## AB-type thermal ALD process for Ru on Ru(0001) (A = Ru(acac)2(CO)2, B = N2H4), doses: 10 Pa for 2 s then 100 Pa for 10 s, with 5 s purges, acac: acetylacetonate
a mean-field microkinetic model on optB88-vdW//rev-vdW-DF2 (worse than guessing on published processes) results
remark: this model missed its lab check; the model has no sink for the precursor's carbon, so any that stays limits growth; no growth of Ru, with solid C favoured; that may be false, as this functional puts deposition too far uphill
net Ru growth per cycle (100 °C): 0.00 atoms/nm²
net Ru growth per cycle (200 °C): 0.020 atoms/nm²

## thermal ALD of RuSi using Ru(CO)5 followed by SiH3CH3 on Ru/Si-terminated CsCl-type RuSi(110), doses: 10 Pa for 2 s then 100 Pa for 10 s, with 5 s purges
a mean-field microkinetic model on optB88-vdW//rev-vdW-DF2 (worse than guessing on published processes) results
remark: this model missed its lab check; growth from the precursor alone may be false; the model has no sink for the precursor's carbon, so any that stays limits growth; saturation is unsure, as dense layers rebuild the surface; no growth of RuSi, with solid C favoured; that may be false, as this functional puts deposition too far uphill; not yet steady
net Ru growth per cycle (200 °C): 0.00 atoms/nm²
net Si growth per cycle (200 °C): 0.015 atoms/nm²